| formula | symmetry | method | volume [Å³ per atom] |
|---|---|---|---|
| Ca$_2$Ag$_{12}$Al$_5$ | R$\bar{3}$m, rhombohedral | r2SCAN meta-GGA | 18.7 |